melt-quenched amorphous Si<sub>0.417</sub>C<sub>0.133</sub>N<sub>0.45</sub>:H (40 at.% H, density 2.285 g/cm³) by r2SCAN meta-GGA (remark: a learned potential made the glass) → static dielectric constant 6.25
melt-quenched amorphous Sn<sub>24.3</sub>In<sub>3.9</sub>Zn<sub>3.9</sub>Si<sub>3.2</sub>O<sub>64.7</sub> by r2SCAN meta-GGA (remark: a learned potential made the glass) → static dielectric constant 14.6
amorphous Zn55Si30In15 oxide by r2SCAN meta-GGA (remark: a learned potential made the glass) → static dielectric constant 9.95
melt-quenched amorphous germanium-tellurium-selenium (25 at.% Ge, 29 at.% Te and 46 at.% Se) by r2SCAN meta-GGA (remark: a learned potential made the glass) → static dielectric constant 12.9
amorphous Zr62Ta38 oxide by r2SCAN meta-GGA (remark: a learned potential made the glass) → static dielectric constant 22.1
melt-quenched amorphous gallium-germanium-selenium (16 at.% Ga, 32 at.% Ge and 52 at.% Se) by r2SCAN meta-GGA (remark: a learned potential made the glass) → static dielectric constant 17.4
amorphous Zr50La29Hf21 oxynitride with 44% N by r2SCAN meta-GGA (remark: a learned potential made the glass) → static dielectric constant 28.3
melt-quenched amorphous B<sub>22.9</sub>Y<sub>9.9</sub>Si<sub>8.2</sub>Al<sub>2.2</sub>O<sub>32.4</sub>N<sub>24.4</sub> by r2SCAN meta-GGA (remark: a learned potential made the glass) → static dielectric constant 8.95
melt-quenched amorphous SiB<sub>0.682</sub>C<sub>2.273</sub>N<sub>0.591</sub> (density 3.073 g/cm³) by r2SCAN meta-GGA (remark: a learned potential made the glass) → static dielectric constant 11.9
amorphous Si68Al32 oxynitride with 15% N by r2SCAN meta-GGA (remark: a learned potential made the glass) → static dielectric constant 5.81
melt-quenched amorphous Si<sub>21.7</sub>Zn<sub>7.7</sub>P<sub>5.6</sub>O<sub>65</sub> by r2SCAN meta-GGA (remark: a learned potential made the glass) → static dielectric constant 4.76
melt-quenched amorphous Hf<sub>21.6</sub>Sc<sub>19.9</sub>O<sub>29.2</sub>N<sub>29.2</sub> by r2SCAN meta-GGA (remark: a learned potential made the glass) → static dielectric constant 24.1
melt-quenched amorphous IGZO (Zn:Ga:In = 68:20:12) by r2SCAN meta-GGA (remark: a learned potential made the glass) → static dielectric constant 12.7
melt-quenched amorphous Si<sub>25.2</sub>B<sub>7.5</sub>Ca<sub>2.8</sub>O<sub>64.5</sub> by r2SCAN meta-GGA (remark: a learned potential made the glass) → static dielectric constant 4.54
melt-quenched amorphous silicon-carbon-oxygen-hydrogen (7 at.% Si, 37 at.% C, 6 at.% O and 50 at.% H, density 1.902 g/cm³) by r2SCAN meta-GGA (remark: a learned potential made the glass) → static dielectric constant 4.23
amorphous Ge32Te43Se25 by r2SCAN meta-GGA (remark: a learned potential made the glass) → static dielectric constant 17.8